Computed values

At the r2SCAN-D4//PBE0-D3(BJ) level, the gas-phase reaction [BMe2(OiPr)]2 → 2 BMe2(OiPr) (remark: not checked against measurements; the dimer is a loose pair) shows a dissociation enthalpy at 298 K of 16.9 kJ/mol.

According to HSE06, Ni7Y3B2 in P6_3/mmc, no. 194 (r2SCAN structure) has a ballistic conductance per area (across the (0001) plane) of 0.416 ×10¹⁵ S/m², a ballistic conductance per area (across the (10-10) plane) of 0.329 ×10¹⁵ S/m², a ballistic conductance per area (across the (11-20) plane) of 0.326 ×10¹⁵ S/m² and a ballistic conductance per area (across the (10-11) plane) of 0.347 ×10¹⁵ S/m².

At the ωB97M-V//r2SCAN+rVV10 level, the reaction ethanedithiol → C2H5S2* + H* (by S-H scission; ethanedithiol = 1,2-ethanedithiol) on amorphous Al2O3 with 7.2 OH per nm² (1.11 nm² cell) (remark: r2SCAN+rVV10 missed its lab check on barriers; one patch of a glass that a learned potential made; the slab has a lower form) shows an activation barrier (from the adsorbed state) of 0.80 eV and a transition-state energy (relative to the separated reactants) of -0.17 eV.

At the ωB97M-V//ωB97X-D3(BJ) level, the gas-phase ion-pair process e⁻ + AsH2(NH2) → AsH2⁺ + NH2⁻ + e⁻ (remark: not checked against measurements) shows a thermochemical threshold energy at 0 K of 11.33 eV.

At the r2SCAN + spin-orbit coupling level, YRuSi in Pnma (r2SCAN structure, axes b < a < c) shows a mean Fermi velocity of 2.87 ×10⁵ m/s.

According to BEEF-vdW on rescaled rev-vdW-DF2 geometries, the B_Ru defect 4.3 Å beneath the Al-terminated (100) surface of RuAl (B relaxes off the site) (remark: the same calculation in rev-vdW-DF2 missed its lab check on pure metals) has a substitution energy (B taken from gaseous BH3 minus 3/2 H2, Ru returned to solid Ru) of 1.49 eV.

At the r2SCAN level, Cu at the Ir(111)/TaN(0001) coincidence interface with Ta-terminated WC-type TaN (substituting on the most open Ir site, one solute atom per 1.02 nm², matched at 16:13 surface cells, rotated by 13.9°, TaN strained by 2.7% and 2.7%) (remark: not checked against measurements; an idealized interface, with no sites tried inside the TaN) shows a segregation energy from a substitutional site in bulk Ir (negative if bound) of -0.03 eV.

At the transition-state theory on rev-vdW-DF2//r2SCAN+rVV10 level, the etch step F2(g) → F (on a further Si) + F (on a further Si and a further Si), with the surface's Si-Si parted (the first reaction of F2 near the Si-Si back bond of (*Si)SiF3; once the site has reacted with 2 F2) on Si(100)-(2×1) surface with every surface dimer terminated by one F per atom (1.18 nm² cell) (remark: r2SCAN+rVV10 missed its lab check on barriers; a lower path may exist; another bond may react more easily; the saddle may be that of another motion) shows a log10 of the rate of crossing the barrier in s⁻¹ (from the gas at 1 Torr, per free site, 25 °C) of 1.8, a log10 of the rate of crossing the barrier in s⁻¹ (from the gas at 1 Torr, per free site, 250 °C) of 2.4 and a log10 of the rate of crossing the barrier in s⁻¹ (from the gas at 1 Torr, per free site, 600 °C) of 2.8.

According to r2SCAN ΔSCF on r2SCAN+rVV10 geometries, a Cl atom (in Cl4Mo; bonded to Mo; one of 2 alike) of the adsorbed product of the step O-H* + MoCl5 → O-MoCl4* + HCl on α-cristobalite SiO2 (101) with silanol number αOH = 4.9 nm⁻² (single silanols) (coverage 0.61 per nm²) (remark: its lab check passed, but had no case like this; the product may have lower forms) has a core-level Cl 2p3/2 binding energy (from the vacuum level of the adsorbate-free surface, calibrated to one measured line) of 205.42 eV.

According to r2SCAN, H lattice diffusion in bcc Mo (remark: this method missed its lab check) has an activation energy including any defect formation of 0.17 eV.

At the PBEsol level, the band of the C-H stretch of CH bonded to two C and Hf (5 modes per cell) at the reacting site after the step N-H* + HfCp(NMe2)3 → N-Hf(C5H5)(NMe2)2* + HNMe2 on β-Si3N4(0001) surface terminated with 6.0 NH2 and 6.0 NH per nm² (1.5 nm² cell) (remark: such values missed their lab check in r2SCAN+rVV10; the product may have lower forms) shows a harmonic wavenumber (intensity-weighted mean) of 3142 cm-1.

According to r2SCAN, the V_N–Sn_Ga center in wurtzite GaN in P6_3mc, no. 186 (net spin 1 μB at charge +1 and 0 μB at charge 0) (remark: such values missed their lab check) has an emission width at 0 K (hole capture at charge 0) of 0.37 eV.

According to RPBE//r2SCAN+rVV10, the reaction GeH4(g) → GeH3* + H* (dissociative adsorption) at the two atoms of one dimer (bare Si and bare Si) on clean Si(001)-(2×1) surface with a nearby P atom in the nearest equivalent top site without a bond to the reaction site (2.36 nm² cell) (remark: r2SCAN+rVV10 missed its lab check on barriers) has an activation barrier (from the adsorbed state) of 0.35 eV, a transition-state energy (relative to the separated reactants) of 0.34 eV and a reverse barrier of 2.20 eV.

According to r2SCAN, an O atom (bonded to 1 In and 2 Ga; 3.65 Å from the defect) at interstitial H (charge +1; as a hydroxyl; nearest metals In at 2.6 Å, Zn at 2.6 Å, In at 2.6 Å, Ga at 2.7 Å and Zn at 2.9 Å) in amorphous InGaZnO4 (cooled at 3 K/ps) (remark: such values missed their lab check; a learned potential made the glass; includes a lasting rearrangement of the glass) has a quadrupole coupling C_Q of ¹⁷O of 4.90 MHz and a field-gradient asymmetry η of 0.31.

According to B2GP-PLYP-D3(BJ)//ωB97X-D3(BJ), the gas-phase dissociative electron attachment e⁻ + SiF2Br2 → SiFBr2⁻ + F (remark: not checked against measurements) has a thermochemical threshold energy at 0 K of 3.64 eV.

At the r2SCAN level, an O atom (bonded to 1 In and 3 Zn; 3.05 Å from the defect) at interstitial H (charge +1; as a hydroxyl; nearest metals Zn at 2.4 Å, Zn at 2.6 Å, In at 2.7 Å, In at 2.9 Å and Zn at 3.0 Å) in amorphous In-Ga-Zn oxide (In:Ga:Zn = 5:1:6) (remark: not checked against measurements; a learned potential made the glass; without the cell's charged background, about 0.2 eV higher per unit of positive charge; with the core hole its sign may differ) shows an initial-state O 1s binding-energy shift (relative to its element's mean in the defect-free film) of 0.01 eV and an initial-state O 1s binding-energy shift (relative to the same atom without the defect) of 0.10 eV.

According to rev-vdW-DF2, an ordered monolayer of the phosphonic acid C4H11O3P (R-PO(OH)2 → RPO3H* + ½ H2, R = butyl) on unfunctionalized TiN(100) (4.48 molecules per nm², 2 per cell) (remark: this kind of calculation missed its lab check) has a monolayer thickness (from the uncoated surface's top atom to the molecules', not counting H) of 7.3 Å.

According to r2SCAN + spin-orbit coupling, HfTe3 in P2_1/m, no. 11 (r2SCAN structure, axes b < a < c) (remark: without dispersion, so weakly bound layers or chains may lie too far apart) has a mean Fermi velocity of 6.68 ×10⁵ m/s.

At the r2SCAN-D4//ωB97X-D3(BJ) level, the gas-phase reaction e + HfCl2Br → HfClBr + Cl⁺ + 2e (remark: not checked against measurements) shows a thermochemical threshold energy at 0 K of 18.44 eV.

At the r2SCAN on r2SCAN+rVV10 geometries level, a surface W atom (bonded to 10 W, and to Cl of the adsorbate; level with the adsorbate-free surface's top heavy atom; one of 5 alike) beside the adsorbed product of the step MoO2Cl* → MoO2* + Cl* (earlier: MoO2Cl2 dissociates at its bond to Cl) on bare W(110) (coverage 0.88 per nm²) (remark: the product may have lower forms) shows a Bader charge of W (ground state) of 0.11 e, a Bader charge of W (with the core hole, counting its charge) of -0.45 e and a range of the initial-state W 4f7/2 shifts over the like atoms (highest less lowest) of 0.14 eV.

According to HSE06+rVV10 on r2SCAN+rVV10 geometries, one Ca atom on free-standing monolayer h-BN with a single B vacancy whose 3 rim atoms are replaced by O (where it lands, in a periodic sheet of 71 atoms) has a highest filled level relative to the vacuum (on the atom's side) of -3.14 eV and a lowest empty level relative to the vacuum (on the atom's side) of -1.88 eV.

According to r2SCAN, a Ga atom (bonded to 4 O; 2.84 Å from the defect) at an O vacancy holding one H (charge -1; as H on metal; the missing O was bonded to 2 In and 2 Zn; nearest metals In at 1.7 Å, Zn at 1.9 Å, Zn at 2.0 Å, Zn at 2.6 Å and Zn at 3.3 Å) in In-Ga-Zn oxide (amorphous, 1:1:2 metal atomic ratio) (remark: not checked against measurements; a learned potential made the glass; it may ionize in a larger cell; metals trap two of the electrons, and in HSE06 such forms are almost never as stable as charge +1; includes a lasting rearrangement of the glass; without the cell's charged background, about 0.2 eV higher per unit of positive charge; with the core hole its sign may differ) has an initial-state Ga 1s binding-energy shift (relative to its element's mean in the defect-free film) of 0.14 eV and an initial-state Ga 1s binding-energy shift (relative to the same atom without the defect) of 0.03 eV.

At the LAK level, cubic LaH2 (r2SCAN structure) shows a ballistic conductance per area (across the (001) plane) of 0.412 ×10¹⁵ S/m², a ballistic conductance per area (across the (110) plane) of 0.426 ×10¹⁵ S/m² and a ballistic conductance per area (across the (111) plane) of 0.450 ×10¹⁵ S/m².

According to rev-vdW-DF2//r2SCAN+rVV10, tricarbonyl(trimethylenemethane)ruthenium adsorbed on a full inhibitor layer of acetylacetone (enol) (bound by Hacac + OH* → C5H7O2* + H2O; 2.0 per nm²), less one molecule per cell, on a-TiO2 (4.1 OH/nm²) (1.46 nm² cell) (remark: not checked against measurements; one patch of a glass that a learned potential made) has a molecular adsorption energy (negative if bound) of -0.62 eV.